First-principles data

LDA on r2SCAN+rVV10 geometries predicts that a free-standing (-111) film of 6 cation layers cut from monoclinic (P21/c) Hf0.5Zr0.5O2 (Hf and Zr in alternate planes, bare, doped with 1 Ge for Hf per 44 Å² cell, dopants in the outermost cation layer) (remark: not checked against measurements) has a reaction energy for Ge doping that consumes rutile GeO2 and yields monoclinic HfO2 of 0.539 eV per Ge and a change in the vacuum level difference across the slab relative to the undoped slab (surface closer to the dopants minus surface farther away) of -0.18 eV.

LDA on r2SCAN+rVV10 geometries predicts that a free-standing (101) slab of tetragonal (P42/nmc) ZrO2 with 6 cation layers (indexed on a 3.6 × 3.6 × 5.2 Å cell, bare, doped with 1 Ge for Zr per 45 Å² cell, dopants in the outermost cation layer) (remark: not checked against measurements) has a reaction energy for Ge doping that consumes rutile GeO2 and yields monoclinic ZrO2 of 0.298 eV per Ge and a change in the vacuum level difference across the slab relative to the undoped slab (surface closer to the dopants minus surface farther away) of 0.00 eV.